amorphous InGaZnO₄ with a low mass density of 4.75 g cm⁻³, Zn atom (bonded to 4 O; 3.81 Å from the defect) at interstitial H (charge +1; as a hydroxyl; nearest metals Zn at 2.3 Å, Zn at 2.4 Å, In at 2.6 Å, Zn at 2.7 Å and Ga at 2.9 Å) / LAK on r2SCAN geometries (remark: such values missed their lab check; a learned potential made the glass; the sign means little, as η is near 1) / ⁶⁷Zn NQCC (C_Q) 27.5 MHz
W(NtBu)2(NMe2)2 adsorbed on bare cubic TaN(100), distorted, intact molecule, surface coverage 0.65 nm^-2 / r2SCAN+rVV10 (remark: the thin slab distorts; the surface is metastable, as it has a lower form; at best metastable, as a reacted form is lower in r2SCAN+rVV10; a bond of the surface opens) / surface distortion energy 2.79 eV / adsorbate contribution to the deformation energy 3.36 eV / interaction energy of the strained adsorbate and surface in the distortion/interaction analysis -10.97 eV / E_ads,nl (nonlocal dispersion part of the adsorption energy) -1.46 eV
Li₅Tl₂ in R-3m, r2SCAN-relaxed structure / LAK + Boltzmann transport with a constant mean free path (remark: the same calculation in r2SCAN missed its lab check) / 295 K Hall concentration (unsigned, from the mean Hall coefficient) 5.76 ×10²² cm⁻³ / Hall mobility per nanometre of carrier mean free path (T = 295 K) 0.865 cm² V⁻¹ s⁻¹
cyclo[C(CHCH₃)CHCHCHCH]* → cyclo[C(CCH₃)CHCHCHCH]* + H* on the Si-terminated (111) surface of CoSi₂ / harmonic transition-state theory on r2SCAN+rVV10//rev-vdW-DF2 (remark: the same calculation in rev-vdW-DF2 missed its lab check on barriers) / base-10 logarithm of the forward reaction rate constant in s⁻¹ at 200 °C 5.0 / base-10 logarithm of the forward reaction rate constant in s⁻¹ at 300 °C 6.4 / base-10 logarithm of the forward reaction rate constant in s⁻¹ at 400 °C 7.4 / log10 of the site-normalized backward rate constant in s⁻¹ at unit coverages, 300 °C 8.0 / log10 of the reaction probability per incident gas molecule at 300 °C 0.0
aqueous Si(OSiH₃)(OH)₂-OSiH₃ + HF reaction (Si–O cleavage, SiO₂ cluster model), associative pathway, 4 additional explicit waters, etchant concentration 1 mol/L / LC-ωPBE-D3(BJ)/SMD//B3LYP-D4 (remark: this method missed its lab check; in ωB97M-V/SMD it lies below a neighboring minimum, so is no barrier from that side) / free energy of the hydrogen-transfer transition state TS2 with respect to the isolated reactants at 25 °C 49.3 kJ mol⁻¹ / Gibbs free energy of TS3 (Si-O bond cleavage) relative to the separated reactants at 25 °C 49.7 kJ mol⁻¹
Si0.5Ge0.5(100)-(2×1), with one H on each dimer atom, reaction Ge-H* + PCl3 → Ge-Cl* + PHCl2, 1.22 nm² cell, gas at 10 Pa / transition-state theory on r2SCAN+rVV10 (remark: this method missed its lab check on sticking probabilities; a lower path may exist; one random arrangement of the alloy) / log10(net TOF / s⁻¹) at 150 °C, without competing reactions -10.8 / log10(net TOF / s⁻¹) at 250 °C, without competing reactions -8.7 / log10(net TOF / s⁻¹) at 350 °C, without competing reactions -7.3 / log10(net TOF / s⁻¹) at 450 °C, without competing reactions -6.2
Si diffusion into the Al/Ni-terminated NiAl(110) surface, 1.4 Si atoms/nm², from its most stable site on the surface to that 2.15 to 4.3 Å deep / rev-vdW-DF2 (remark: not checked against measurements) / overall activation energy (no ZPE) 3.96 eV / ZPE correction to the activation energy 0.01 eV / pre-exp. factor (300 °C) 1.7e+12 s⁻¹
Al₃Sc in Pm-3m, Cr substituting for Al at the (111) coherent twin boundary / PBEsol on r2SCAN geometries (remark: not checked against measurements) / segregation energy at the site closest to the fault plane (negative = bound) -0.100 eV